DFT results

a-SiO2 with a surface OH coverage of 4.1 per nm², reaction O-H* + MoO2Cl2 → O-MoO2Cl* + HCl at a full inhibitor layer of (dimethylamino)dimethyl(octyl)silane (bound by SiMe2(nOct)(NMe2) + H* → SiC10H23* + C2H7N; 2.8 per nm²), less one molecule per cell,, supercell area 1.45 nm², p_gas = 10 Pa by transition-state theory on r²SCAN+rVV10 (remark: not checked against measurements; one patch of a glass that a learned potential made; the reference layer relaxed to a lower form; the slab has a lower form; with estimated vibrations) -> Arrhenius activation energy of the surface reaction starting from the adsorbed state at 400 °C 0.92 eV, log10 of the first-order pre-exponential factor for reaction of the adsorbed species in s⁻¹ at 400 °C 13.2, log10 of the rate constant from the adsorbed state in s⁻¹ at 400 °C 6.4, log10 of the backward rate constant (s⁻¹) at 400 °C 12.3, log10 of the probability of reaction per gas-surface collision at 400 °C -7.3
bare TiN(100) slab, reaction [C2H5S]* + Ru(EtCp)2 → EtCp* + [C2H5S]Ru(EtCp) (Ru(EtCp)2 = bis(ethylcyclopentadienyl)ruthenium) at a full inhibitor layer of ethanethiol (bound by EtSH → C2H5S* + ½ H2; 5.0 per nm²), less one molecule per cell,, supercell area 1.78 nm², p_gas = 10 Pa by transition-state theory on rev-vdW-DF2//r²SCAN+rVV10 (remark: not checked against measurements; from a constrained structure, not a true saddle; with estimated vibrations) -> Arrhenius activation energy of the surface reaction starting from the adsorbed state at 250 °C 2.12 eV, log10 of the rate constant from the adsorbed state in s⁻¹ at 250 °C -6.9, log10 of the probability of reaction per gas-surface collision at 250 °C -25.7
a-HfO2 with a surface OH coverage of 6.7 per nm², reaction C8H18O3P* + H2O → OctPO3H2 + OH* at a full inhibitor layer of octylphosphonic acid (bound by OctPO3H2 + OH* → PC8H17O3* + H* + H2O; 5.0 per nm²), supercell area 1.19 nm², p_gas = 10 Pa by transition-state theory on r²SCAN+rVV10 (remark: this method missed its lab check on layers' densities and losses; a higher saddle may lie on the way; an unconfirmed saddle; one patch of a glass that a learned potential made; other bonds change too; the top comes before the co-reactant splits; with estimated vibrations) -> Arrhenius activation energy of the surface reaction starting from the adsorbed state at 250 °C 0.87 eV, log10 of the first-order pre-exponential factor for reaction of the adsorbed species in s⁻¹ at 250 °C 15.0, log10 of the rate constant from the adsorbed state in s⁻¹ at 250 °C 6.7, log10 of the backward rate constant (s⁻¹) at 250 °C 12.1, log10 of the probability of reaction per gas-surface collision at 250 °C -10.2
clean Cu(100), reaction Hf(NMe2)4 → C8H23HfN4* + H* (by C-H scission; Hf(NMe2)4 = tetrakis(dimethylamido)hafnium) at a full inhibitor layer of butanethiol (bound by BuSH → C4H9S* + ½ H2; 5.9 per nm²), less one molecule per cell,, supercell area 1.01 nm², p_gas = 10 Pa by transition-state theory on rev-vdW-DF2//r²SCAN+rVV10 (remark: not checked against measurements; a higher saddle may lie on the way; the reference layer relaxed to a lower form; with estimated vibrations) -> Arrhenius activation energy of the surface reaction starting from the adsorbed state at 250 °C 2.91 eV, log10 of the rate constant from the adsorbed state in s⁻¹ at 250 °C -18.1, log10 of the probability of reaction per gas-surface collision at 250 °C -32.4
(0001) surface of β-Si3N4 bearing 6.0 chlorine atoms and 6.0 NH groups per square nanometer, reaction Cl* + RuO4 → RuO4Cl* (bound by one of its O in the place of that Cl), supercell area 1.50 nm², p_gas = 10 Pa by transition-state theory on optB88-vdW//r²SCAN+rVV10 (remark: r2SCAN+rVV10 missed its lab check on sticking probabilities; a lower path may exist) -> Arrhenius activation energy of the surface reaction starting from the adsorbed state at 250 °C 1.70 eV, log10 of the rate constant from the adsorbed state in s⁻¹ at 250 °C -4.9, log10 of the backward rate constant (s⁻¹) at 250 °C -0.4, log10(r_fwd / s⁻¹) per site at 250 °C, reverse reaction neglected -13.6
bare Ru(0001), reaction Ru(tmm)(CO)3 → C7H5O3Ru* + H* (by C-H scission; Ru(tmm)(CO)3 = tricarbonyl(trimethylenemethane)ruthenium) at a full inhibitor layer of 1,3-diisopropylimidazol-2-ylidene (bound by IiPr → C9H15N2* + ½ H2; 1.9 per nm²), 1.57 nm² cell, gas at 10 Pa by transition-state theory on optB88-vdW//r²SCAN+rVV10 (remark: not checked against measurements; the inhibitors move aside, over an unknown barrier; with estimated vibrations) -> Arrhenius activation energy of the surface reaction starting from the adsorbed state at 250 °C 1.25 eV, log10 of the rate constant from the adsorbed state in s⁻¹ at 250 °C 0.4, log10 of the backward rate constant (s⁻¹) at 250 °C 6.6, log10 of the probability of reaction per gas-surface collision at 250 °C -12.6
amorphous Al2O3 with 7.2 OH per nm², reaction O-H* + MoO2(acac)2 → O-MoO2(acac)* + Hacac (MoO2(acac)2 = bis(acetylacetonato)dioxomolybdenum) at a full inhibitor layer of acetylacetone (enol) (bound by Hacac + OH* → C5H7O2* + H2O; 3.6 per nm²), 1.11 nm² cell, gas at 10 Pa by transition-state theory on HSE06-D3(BJ)//r²SCAN+rVV10 (remark: not checked against measurements; crowded by its periodic images; one patch of a glass that a learned potential made; the slab has a lower form; with estimated vibrations) -> Arrhenius activation energy of the surface reaction starting from the adsorbed state at 250 °C 2.67 eV, log10 of the rate constant from the adsorbed state in s⁻¹ at 250 °C -15.6
clean Mo(110), reaction [C6H12BO2]* + MoCl5 → Cl* + [C6H12BO2]MoCl4* at a full inhibitor layer of pinacolborane (bound by HBpin → BC6H12O2* + ½ H2; 2.6 per nm²), supercell area 1.54 nm², p_gas = 10 Pa by transition-state theory on rev-vdW-DF2//r²SCAN+rVV10 (remark: not checked against measurements; each molecule is taken to wait as the bound ion; from a constrained structure, not a true saddle; the adsorbed precursor is ionized, so this holds only at about one per cell; the top is only an upper limit; the top may be a constrained point on the way into the layer; with estimated vibrations) -> Arrhenius activation energy of the surface reaction starting from the adsorbed state at 400 °C 1.43 eV, log10 of the rate constant from the adsorbed state in s⁻¹ at 400 °C 1.7